DFT results

| compound | symmetry | method | result |
|---|---|---|---|
| CdMn2ZrO6 | R3 | PBEsol+U | hole eff. mass (directional harmonic avg.) 1.012 mₑ; maximum site-projected spin moment 4.541 μB |
| InGaS2 | Pmn21 | GGA-PBEsol | hole eff. mass (directional harmonic avg.) 0.491 mₑ; G_VRH 25.31 GPa; VRH-averaged elastic modulus E 61.57 GPa; ν_VRH 0.216; longitudinal sound velocity vl (polycrystalline) 3.786 km/s |